First-principles data

| formula | space group | functional | result |
|---|---|---|---|
| iridium(III) selenide (Ir₂Se₃) | R3̄c | r2SCAN | distance between the nearest iridium and selenium atoms 2.48 Å |
| La₂PtZn₃Ge₄ | P4̄m2 | r2SCAN | electronic density of states N(EF) with SO coupling 0.29 per eV per atom |
| CsInBr4 | Pnma | r2SCAN+rVV10 | magnitude of CQ(In) 18.3 MHz; position of the highest-frequency peak in the indium NQR spectrum 2.99 MHz |
| V₅Co | Cmmm | r2SCAN | ħω_p 4.88 eV; RMS Fermi velocity 3.58 ×10⁵ m/s; resistivity–mean free path product (ρλ) 8.18 ×10⁻¹⁶ Ω m²; minimum unscreened plasma frequency 3.82 eV; maximum plasma energy ħω_p 5.60 eV; resistivity × MFP along the best axis 6.10 ×10⁻¹⁶ Ω m² |